Simulation summary

Compound & Space group & Case & lab value & Functional & Remark & Result \\
\hline
rock-salt CaO & Fm-3m & - & smallest direct gap = 6.88 eV (NaCl type, single crystal, 2 K, direct gap at X point) & hybrid DFT (HSE06) & - & theoretical smallest valence-to-conduction band gap at the same k-point 5.679 eV \\
RhAsSe & P2₁3, No. 198 & - & - & DFT (PBEsol) & - & volume per atom 17.3 Å³ per atom \\
CsRbLi4P2 & Pmm2 & - & - & rVV10+SOC & - & volume per atom 24.2 Å³ per atom \\
Ir2InGa & P4/mmm & - & - & DFT (PBEsol) & without LO-TO splitting & ω_max(Γ) 229 cm^-1 \\
Cu₂BaAs₂ & P4/nmm, No. 129 & on the lattice of BaCu2Sb2 & - & hybrid DFT (HSE06) & - & theoretical band gap 0.00 eV \\
GaAgSe₂O₈ & C2/m, No. 12 & - & - & MS2 & doubtful: it includes the strain energy of another functional's geometry & E_f -0.88 eV per atom \\
TiAg₃F₇ & R3m, No. 160 & - & - & r2SCAN+rVV10 & - & E_f -2.33 eV per atom \\
Al₆N₅P & P31m, No. 157 & - & - & DFT (PBEsol) & - & modulus of rigidity (Hill average) 96.29 GPa; E_Hill 243.5 GPa; elastic stiffness c11 312.4 GPa; elastic stiffness c12 119.6 GPa; elastic stiffness c13 92.01 GPa \\